compound, symmetry, system, theory, result
RhIn2, I4/mcm, -, r2SCAN, bulk modulus 42 GPa
SrCa3Po4, Pm-3m, -, HSE06, Poisson's ratio (Hill average) 0.242; longitudinal speed of sound in a polycrystal 3.234 km/s; transverse speed of sound in a polycrystal 1.887 km/s; elastic Debye temperature 188.1 K
Co3Mo4NiRh8, "Cm, No. 8", under biaxial strain of -1% in the (010) plane, PBEsol, longest distance from Mo to its first shell of neighbours 2.705 Å; strain normal to the (010) plane 0.725 %
Al2B5N4P3, "R3m, No. 160", lattice fixed to that of Al2B5N4As3, rev-vdW-DF2, computed band gap 0.0 eV